Calculations on La on Sn's site in rutile SnO2 [P42/mnm] with HSE (remark: a lower state may be missing; not checked against measurements) yield a spectral width of the emission at T = 300 K (e⁻ capture, initial q = 0) of 0.71 eV.
With r²SCAN, we obtain for hydrogen interstitial near the heterointerface of an amorphous HfO₂ film on amorphous InGaZnO₄ (depth of 1.9 Å in amorphous InGaZnO₄ from interface 1, 1 O neighbor(s) in charge state +1, 1 O neighbor(s) in charge state -1) (remark: one site in one model; one charge is only metastable; the glass itself may hold the carrier; the H stays a proton, with its electrons on the stack's own atoms; its depth differs with its charge; the same calculation in HSE06 missed its lab check) a (+1/-1) charge transition level above the VBM of amorphous InGaZnO₄ of 2.48 eV.
Calculations on the etch step (*O)SiF3 + FNO(g) → *ONO + SiF4(g) (FNO breaking the last Si-O back bond; once the site has reacted with 1 HF) on amorphous SiO₂ with 4.1 × 10¹⁴ F atoms/cm² (Si site with initial Si-F bond lengths of 1.56, 1.57 and 1.57 Å and Si-O of 1.61 Å, cleavage of the 1.61 Å bond, 1.45 nm² surface cell) with transition-state theory on HSE06-D3(BJ)//r²SCAN+rVV10 (remark: r2SCAN+rVV10 missed its lab check on barriers; a lower path may exist; one patch of a glass that a learned potential made; one site of one small amorphous model; the surface is metastable, as it has a lower form) yield a common logarithm of the rate in s⁻¹ per empty site for crossing the barrier from the gas at 1 Torr and 25 °C of -7.3, a common logarithm of the rate in s⁻¹ per empty site for crossing the barrier from the gas at 1 Torr and 250 °C of -4.0, a common logarithm of the rate in s⁻¹ per empty site for crossing the barrier from the gas at 1 Torr and 600 °C of -2.0 and a log10 of the rate constant in s⁻¹ for reaction from the adsorbed state at 25 °C of 1.2.
Calculations on SiH2(NHtBu)2 adsorbed on bare Mo(110) (0.65 intact molecules per nm²) with vdW-DF2 (remark: the same calculation in r2SCAN+rVV10 missed its lab check; at best metastable, as a reacted form is lower in r2SCAN+rVV10) yield a binding energy to the surface (negative if bound) of -1.93 eV.